Simulation summary

Within dielectric-dependent PBE0, a Si0.6B0.4O0.72N0.72/4H-SiC gate stack (remark: a learned potential made the glass) is found to have a calculated band gap of the dielectric of 6.741 eV.

Within dielectric-dependent PBE0, an Al0.5Si0.5O0.39N0.91/Si gate stack (remark: a learned potential made the glass; this method failed its lab check) is found to have a calculated band gap of the dielectric of 4.909 eV.

Within dielectric-dependent PBE0, a Ca0.8Ge0.2O1.2/SiGe gate stack (remark: a learned potential made the glass; this method failed its lab check) is found to have a calculated band gap of the dielectric of 5.321 eV.

amorphous Zr0.7Mg0.3O1.7 on InGaAs2 was studied in dielectric-dependent PBE0 (remark: a learned potential made the glass; this method failed its lab check), where its calculated band gap of the dielectric equals 5.719 eV.